Simulation summary

## bare hexagonal La2O3(0001), etch step HBr(g) → Br (on 2 La) + H (on 1 O), with the surface's La-O formed (HBr splitting its H-Br bond, starting over La and O), 1.20 nm² cell
rev-vdW-DF2//r2SCAN+rVV10 results
remark: not checked against measurements
adsorption energy before reaction (negative if bound): -0.27 eV
reaction energy relative to the separated reactants: -1.82 eV